Calculated properties

Calculations on an Al₂GaN₂P(112̄0) slab in P3m1 (6.7 Å thick film) with HISS yield an ionization energy of 5.74 eV.
Calculations on a neutral vacancy on the Se sublattice in GaNb₄Se₂Te₆ in Imm2 (26-atom supercell) with MGGAC (remark: doubtful: the average over energy may be far from the value at the Fermi level itself, and can even change the other way) yield a density of states within about 0.4 eV of the Fermi level of 0.381 states/eV per atom.
Calculations on a neutral Sr vacancy (14-fold site) in Sr5Al6 in P-6m2 (33-atom cell, Al-rich) with r²SCAN yield a defect formation energy of 1.05 eV.
Calculations on AgBiSF2 in Cmcm with r²SCAN yield a hole mass (harmonic mean over directions) of 1.539 m_e.
Calculations on Si substituting for C in Ti4NbC4 in I4/m (1 in 16) with GGA-PBEsol yield a substitution energy of 3.08 eV.
With optB86b-vdW, we obtain for a neutral vacancy on the Ti sublattice in a sheet of hafnium titanium selenide Hf₂TiSe₆ (36-atom supercell) a work function of 6.18 eV.
Calculations on the (010) surface of Ga3AlN2As2 in Cm (3.5 Å film) with PET-OMAD-S (machine-learned potential) yield a surface energy of 0.18 J/m2.
Calculations on a (112̄0)-oriented surface of RuRh₃Co₂ intermetallic in P3m1 (5.3 Å thick film) with HISS (remark: doubtful: it includes the strain energy of another functional's geometry) yield a surface energy of 1.95 J/m2.
Calculations on a neutral Sc vacancy in Mg7Sc in I4/mmm (72-atom cell) with r²SCAN yield a mean outward shift of the defect site's first shell of neighbours of -0.038 Å and a largest shift of a host atom of 0.048 Å.
Calculations on AgPSe in Pnma with r²SCAN yield an energy of formation of -0.08 eV/atom.
Calculations on a neutral Co-on-Pt antisite in cobalt platinum germanide CoPtGe₂ in P2₁/m (32-atom supercell) with r²SCAN yield a density of states within about 0.4 eV of the Fermi level of 0.329 states/eV per atom.
With r²SCAN, we obtain for Ta₂Pd₄Au₃ intermetallic in C2/m a density of states within about 0.2 eV of the Fermi level of 0.303 states/eV per atom.
With GGA-PBEsol, we obtain for a (101̄0) surface slab of ytterbium gold antimonide YbAuSb (roughly 8 Å in thickness, outermost Au sites occupied by Cu) a work function of 4.09 eV.
With HSE, we obtain for a Co atom occupying a Mn lattice site in barium manganese rhodium phosphide BaMnRhP₂ in I4̄m2 (substitution level 1/5) a density of states within about 0.4 eV of the Fermi level of 0.281 states/eV per atom.
With HSE, we obtain for a Cd atom occupying an Ag lattice site in LaAu₄AgGa₂ intermetallic in R3̄m (substitution level 1/4) a density of states within about 0.4 eV of the Fermi level of 0.310 states/eV per atom.
With SCAN, we obtain for neutral O in an interstitial position in AgHS in C2/m (24-atom supercell, elemental reference states) (remark: doubtful: it includes the strain energy of another functional's geometry) a defect formation energy of -0.77 eV.